First-principles data

a Ti vacancy in a stack of amorphous HfO2 and amorphous SiO2 between TiN(001) electrodes with 1.7 more O per nm², 4.2 Å inside the electrode from interface 1 (with the amorphous HfO2), at a site bonded to 6 N, 8.6×10¹³ per cm² by r2SCAN (remark: one site in one model) → shortest cross-vacancy N-N distance 3.08 Å